Calculated properties

[r2SCAN] SrCaPdPt (space group Amm2): average Sr Bader charge = 1.31 e, average Ca Bader charge = 1.37 e, average Pd Bader charge = -1.17 e, average Pt Bader charge = -1.51 e